Pd3Al2Sn3 (R-3m), on the lattice of Pd3In2Sn3 by PBEsol => density of states within about 0.2 eV of the Fermi energy 0.390 states/eV per atom
Rb₄PtAs₂ (R3̄m, rhombohedral), at 6 GPa by r²SCAN => density of states within about 0.2 eV of the Fermi energy 0.887 states/eV per atom
Zr₂WSi₂ (P4/mbm, tetragonal), +0.8% biaxial strain in the (001) plane by LAK => density of states within about 0.2 eV of the Fermi energy 0.292 states/eV per atom
dimanganese boride (Mn₂B) (I4/mcm, tetragonal), +1.5% uniaxial strain along [100] by SCAN => density of states within about 0.2 eV of the Fermi energy 0.771 states/eV per atom
Hf₂Ta₃N₄ (P3̄m1, trigonal) by r²SCAN => density of states within about 0.2 eV of the Fermi energy 0.292 states/eV per atom
Sn₂WSe₄Te₂ (P3m1, trigonal) by HSE06 => density of states within about 0.2 eV of the Fermi energy 0.092 states/eV per atom
MoPd₄Ag (Pmmm, orthorhombic) by optPBE-vdW => density of states within about 0.2 eV of the Fermi energy 0.618 states/eV per atom
Pt₂Ag₃ (R3̄m, rhombohedral) by PBEsol => density of states within about 0.2 eV of the Fermi energy 0.375 states/eV per atom
ZrNiZnSi₂ (I4̄m2, tetragonal) by r²SCAN => density of states within about 0.2 eV of the Fermi energy 0.258 states/eV per atom, G_VRH 74.75 GPa, Young's modulus (Voigt–Reuss–Hill average) 193.2 GPa, elastic constant C11 245.0 GPa, elastic constant C12 99.31 GPa, elastic constant C13 112.5 GPa
Ca₂Pt₂In (C2/c, monoclinic), +0.5% biaxial strain in the (100) plane by PBEsol => density of states within about 0.2 eV of the Fermi energy 0.349 states/eV per atom, total energy per atom referenced to zero strain 0.389 meV atom⁻¹, mean in-plane normal stress in the tension-positive convention 0.554 GPa
Ag₂Au₅ (R3̄m, rhombohedral) by PBEsol => density of states within about 0.2 eV of the Fermi energy 0.280 states/eV per atom
ZnInGeAs₃ (Cm, monoclinic), -3% biaxial strain in the (001) plane by PBEsol => density of states within about 0.2 eV of the Fermi energy 0.035 states/eV per atom, total energy per atom referenced to zero strain 15.66 meV atom⁻¹, mean in-plane normal stress in the tension-positive convention -3.478 GPa
ZrTa₂WC₄ (C2/m, monoclinic) by r²SCAN => density of states within about 0.2 eV of the Fermi energy 0.358 states/eV per atom
Tl2Se (P-3m1), on the lattice of In2Se by r²SCAN => density of states within about 0.2 eV of the Fermi energy 0.146 states/eV per atom
TiVN₂ (R3̄m, rhombohedral), -2.25% biaxial strain in the (0001) plane by revTPSS => density of states within about 0.2 eV of the Fermi energy 0.584 states/eV per atom
TiMo₅Ge₂ (P4̄m2, tetragonal), at 12 GPa by r2SCAN-L => density of states within about 0.2 eV of the Fermi energy 0.448 states/eV per atom
Hf₂CdC (Cmcm, orthorhombic) by PBEsol => density of states within about 0.2 eV of the Fermi energy 0.352 states/eV per atom
MgRh₆Pt (C2/m, monoclinic) by r²SCAN (remark: doubtful: the average over energy may be far from the value at the Fermi level itself, and can even change the other way) => density of states within about 0.2 eV of the Fermi energy 1.104 states/eV per atom
RuCu₃Ga₅ (I4̄m2, tetragonal) by optB88-vdW => density of states within about 0.2 eV of the Fermi energy 0.440 states/eV per atom
CsReCl6 (R-3m), at 1 GPa by r²SCAN (remark: doubtful: the average over energy may be far from the value at the Fermi level itself, and can even change the other way) => density of states within about 0.2 eV of the Fermi energy 0.479 states/eV per atom
germanium monotelluride (GeTe) (Pmma, orthorhombic) by mBEEF => density of states within about 0.2 eV of the Fermi energy 0.196 states/eV per atom, mean carrier speed at the Fermi energy 4.697 10⁵ m/s
SnZr2Te3Se3 (P3m1) by LDA => density of states within about 0.2 eV of the Fermi energy 0.274 states/eV per atom
SrMoSe₃ (Pm3̄m, cubic) by AM05 => density of states within about 0.2 eV of the Fermi energy 0.701 states/eV per atom
HfNbGe₂ (P6̄m2, hexagonal), at 5 GPa by r²SCAN => density of states within about 0.2 eV of the Fermi energy 0.487 states/eV per atom, mean carrier speed at the Fermi energy 5.456 10⁵ m/s